Computed values

Compound & Symmetry & Case & Method & Remark & Result \\
\hline
Sc₄PtGe₃ & Pmm2 & - & r²SCAN & - & field gradient Vzz (Pt) 18.1 ×10²¹ V/m²; field gradient's asymmetry (Pt) 0.86 \\
MgSO3·6H2O & R3 & - & r2SCAN+rVV10 & - & rms displacement at 298 K (O, c) 0.180 Å; rms displacement at 298 K (O, perpendicular to c) 0.142 Å \\
Sr₂PtZn & Amm2 & - & r²SCAN & - & field gradient Vzz (Pt) 14.9 ×10²¹ V/m²; field gradient's asymmetry (Pt) 0.64 \\
La₂Ir₂AsPO₂ & P4mm & - & r²SCAN & - & field gradient Vzz (Ir) -4.76 ×10²¹ V/m²; field gradient's asymmetry (Ir) 0.06; quadrupole coupling size (Ir) 94.0 MHz; highest NQR line (Ir) 47.0 MHz \\
GeAsSe & C2/m & hole transport & HSE06 + spin-orbit coupling & - & highest power factor over relaxation time (300 K) 11 ×10¹⁰ W/(m K² s); highest power factor over relaxation time (600 K) 28 ×10¹⁰ W/(m K² s); highest power factor over relaxation time (900 K) 44 ×10¹⁰ W/(m K² s) \\
K₂CaVCl₆ & Fm-3m & - & r2SCAN+U+rVV10 & - & Curie Weiss temperature -14 K \\
Sr₂Au₂Bi & Immm & - & r2SCAN+rVV10 & - & quadrupole coupling size (Au) 461 MHz; highest NQR line (Au) 239 MHz \\
tetragonal LaVO₄ & I4₁/amd & Mo_V, at the chemical potential limit most favorable to the defect & r2SCAN with HSE06 band edges & further charges may be stable & formation energy with Fermi level at valence band top (charge +1) -3.47 eV; formation energy with Fermi level at valence band top (charge 0) 0.10 eV \\
Ti₄NbNi & P4/mmm & - & r2SCAN + spin-orbit coupling & - & orbital moments (spins along a, Ni) 0.021 μB \\
bulk Janus 3R-MoSeS & - & V_S & HSE06 & - & transition level above valence band (-1/-2) 1.23 eV; transition level below conduction band (-1/-2) 0.14 eV \\
TcCl₃ & C2/m & - & r2SCAN + spin-orbit coupling & - & orbital moments (spins along [0.95 0 1], Tc) 0.014 μB; orbital moments (spins along b, Tc) 0.002 μB \\
Th₂IrAs₂ & P6₃/mmc & - & r²SCAN & - & field gradient Vzz (Th) -1.38 ×10²¹ V/m²; quadrupole coupling size (Th) 104 MHz; highest NQR line (Th) 31.1 MHz; field gradient Vzz (Ir) 33.1 ×10²¹ V/m²; field gradient's asymmetry (Ir) 0.00 \\
BaCdGe & P6₃/mmc & conduction-band electrons & r2SCAN + spin-orbit coupling & The undoped crystal's own electrons and holes change the coefficient by 10 μV/K or more up to 10²⁰ per cm³ at 300 K, up to 10²¹ at 600 K and up to 10²¹ at 900 K, and the second set's often at heavier doping and lower temperature too. Those values hang on the overlap, and on giving electrons and holes the same relaxation time. r2SCAN can close a real gap. HSE06 gives these bands no gap & Seebeck coefficient at 900 K (doping 1e+18 per cm³) -1 μV/K; Seebeck coefficient at 900 K (doping 1e+19 per cm³) -3 μV/K \\
Mg₂Ir₂Si & Immm & 193Ir Mössbauer spectrum & r²SCAN & - & quadrupole splitting (Ir) -6.25 mm/s; field gradient Vzz (Ir) -40.5 ×10²¹ V/m²; field gradient's asymmetry (Ir) 0.09 \\
LaPdAuZn & R3m & 197Au Mössbauer spectrum & r²SCAN & - & quadrupole splitting (Au) 2.21 mm/s; field gradient Vzz (Au) 20.9 ×10²¹ V/m²; field gradient's asymmetry (Au) 0.00 \\
RbNaHgCl4 & P21/m & - & r2SCAN+rVV10 & - & field gradient Vzz (Hg) -27.4 ×10²¹ V/m²; field gradient's asymmetry (Hg) 0.65; quadrupole coupling size (Hg) 256 MHz; highest NQR line (Hg) 137 MHz \\
MgPt₅ & Cmmm & - & r²SCAN & - & width of hyperbolic range 0.00 eV \\
a-Ga₁₂Se₇₄Te₁₄ & - & - & r2SCAN with HSE06's shift & - & calculated Tauc gap 1.166 eV \\
R-3m Ba₃Nb₂O₈(0001)/R-3c InF₃(01-12) & - & - & r2SCAN+rVV10 & - & work of separation 0.56 J/m²; shortest distance across 2.09 Å; interface dipole -2.38 eV \\
Cu₃AuIn & Imma & 197Au Mössbauer spectrum & r²SCAN & - & quadrupole splitting (Au) -0.86 mm/s; field gradient Vzz (Au) -7.82 ×10²¹ V/m²; field gradient's asymmetry (Au) 0.43 \\
Pt₅P₂ & C2/c & - & r²SCAN & - & least unscreened plasma energy over polarisations 3.13 eV; lowest plasmon 21.86 eV; width of hyperbolic range 0.00 eV \\
film of a-Al₀.₇Sc₀.₃O₁.₅ on 4H-SiC & - & - & r²SCAN & a learned potential made the glass & insulator density 3.174 g/cm³; insulator's optical permittivity 3.107 \\
AuSn2Bi & R3m & 197Au Mössbauer spectrum & r2SCAN+rVV10 & - & quadrupole splitting (Au) 0.75 mm/s; field gradient Vzz (Au) 7.09 ×10²¹ V/m²; field gradient's asymmetry (Au) 0.00 \\
Sr₆MgPd & Amm2 & - & r²SCAN & - & quadrupole coupling size (Pd) 76.7 MHz; highest NQR line (Pd) 23.0 MHz \\